Simulation summary

According to r2SCAN+SOC, Zr2CuAsP (space group P3m1, No. 156) (P = 7.5 GPa) has a density of states N(E) averaged over approximately E_F ± 0.2 eV of 0.487 states/eV per atom. At the OFR2 level, Cs2SO3 (space group P-3m1, No. 164) shows an average volume per atom of 23 Å³ per atom.